Simulation summary

formula & symmetry & theory & result \\
\hline
ScNi8P2 & C2/m & r2SCAN meta-GGA & bare intraband plasma frequency ħω_p 3.41 eV; minimum principal-axis bare plasma energy ħω_p,min 2.96 eV; lowest plasmon frequency 18.82 eV; plasmonic quality factor −ε_1/ε_2 at 633 nm 0.34; solar absorptance of an opaque sample 36 %; T_vis of a 10 nm film 25 % \\
CaPtGe & Imm2 & r2SCAN meta-GGA & bare intraband plasma frequency ħω_p 4.29 eV; minimum principal-axis bare plasma energy ħω_p,min 2.12 eV; lowest plasmon frequency 12.95 eV; plasmonic quality factor −ε_1/ε_2 at 633 nm 0.23; solar absorptance of an opaque sample 43 %; T_vis of a 10 nm film 29 % \\
intermetallic YScCu3 & Cmcm, no. 63 & r2SCAN meta-GGA & bare intraband plasma frequency ħω_p 4.03 eV; minimum principal-axis bare plasma energy ħω_p,min 3.10 eV; lowest plasmon frequency 12.74 eV; plasmonic quality factor −ε_1/ε_2 at 633 nm 1.3; solar absorptance of an opaque sample 31 %; T_vis of a 10 nm film 46 % \\
Zr3PdPt2In2Ga & Amm2, no. 38 & r2SCAN meta-GGA & bare intraband plasma frequency ħω_p 2.84 eV; minimum principal-axis bare plasma energy ħω_p,min 0.85 eV; lowest plasmon frequency 14.39 eV; solar absorptance of an opaque sample 45 %; T_vis of a 10 nm film 16 %; hyperbolic window width 0.34 eV \\
half-Heusler MgAuSn & F-43m & r2SCAN meta-GGA & bare intraband plasma frequency ħω_p 6.78 eV; lowest plasmon frequency 2.13 eV; extent of the optically clear region above the plasmon energy 0.00 eV; plasmonic quality factor −ε_1/ε_2 at 633 nm 1.3; solar absorptance of an opaque sample 34 %; T_vis of a 10 nm film 69 % \\
nickel aluminum silicide (Ni2AlSi) & P2_1, no. 4 & r2SCAN meta-GGA & bare intraband plasma frequency ħω_p 4.20 eV; minimum principal-axis bare plasma energy ħω_p,min 4.00 eV; lowest plasmon frequency 20.34 eV; solar absorptance of an opaque sample 48 %; T_vis of a 10 nm film 19 %; hyperbolic window width 0.00 eV \\
intermetallic BaZnGaAl2 & I4mm, no. 107 & r2SCAN meta-GGA & bare intraband plasma frequency ħω_p 4.57 eV; minimum principal-axis bare plasma energy ħω_p,min 3.06 eV; lowest plasmon frequency 11.80 eV; solar absorptance of an opaque sample 42 %; T_vis of a 10 nm film 17 %; hyperbolic window width 0.00 eV \\
intermetallic La5CoBi2 & Pbam, no. 55 & r2SCAN+rVV10 & bare intraband plasma frequency ħω_p 1.73 eV; minimum principal-axis bare plasma energy ħω_p,min 1.18 eV; lowest plasmon frequency 10.83 eV; solar absorptance of an opaque sample 52 %; T_vis of a 10 nm film 31 %; hyperbolic window width 0.00 eV \\
intermetallic La2NiRh & Fm-3m, no. 225 & r2SCAN meta-GGA & bare intraband plasma frequency ħω_p 4.96 eV; lowest plasmon frequency 11.07 eV; solar absorptance of an opaque sample 43 %; T_vis of a 10 nm film 22 %; average interband ε₂ between 800 and 2500 nm 23 \\
palladium platinum indium germanide (PdPt4InGe) & P4/mmm, no. 123 & r2SCAN meta-GGA & bare intraband plasma frequency ħω_p 5.04 eV; minimum principal-axis bare plasma energy ħω_p,min 4.70 eV; lowest plasmon frequency 20.71 eV; plasmonic quality factor −ε_1/ε_2 at 633 nm 0.17; solar absorptance of an opaque sample 36 %; T_vis of a 10 nm film 19 % \\
Zn2Ga7Al2 & C2/m & r2SCAN meta-GGA & bare intraband plasma frequency ħω_p 7.44 eV; minimum principal-axis bare plasma energy ħω_p,min 6.37 eV; lowest plasmon frequency 13.68 eV; plasmonic quality factor −ε_1/ε_2 at 633 nm 1.5; solar absorptance of an opaque sample 14 %; T_vis of a 10 nm film 9 % \\
intermetallic Hf3RhZn2 & P4/mmm, no. 123 & r2SCAN meta-GGA & bare intraband plasma frequency ħω_p 3.49 eV; minimum principal-axis bare plasma energy ħω_p,min 2.82 eV; lowest plasmon frequency 15.65 eV; plasmonic quality factor −ε_1/ε_2 at 633 nm 0.18; solar absorptance of an opaque sample 42 %; T_vis of a 10 nm film 22 % \\